DFT results

1. La₃Al₅O₁₂ (Ia3̄d): HSE06 calculated E_gap 5.20 eV
2. Mg₃BiSb (P2₁/m): HSE06 (remark: without spin-orbit coupling) calculated E_gap 0.38 eV